Simulation summary

We ran PBEsol on orthorhombic GeZrTi2O8 (Imm2) (using the HfZrTi2O8 cell parameters) and found that its theoretical energy gap is 1.19 eV.